Simulation summary

We ran r2SCAN on vacant O site near the boundary between non-crystalline HfO2 and non-crystalline In2O3 (3.0 Å from interface 2 in a-HfO2, coordinated by 3 Hf, EF at the a-In2O3 VBM, chemical potential referenced to O2 molecules) (remark: one site in one model; a lower structure may be missing; not checked against measurements) and found that its formation energy for a defect charge of +2 is -0.09 eV.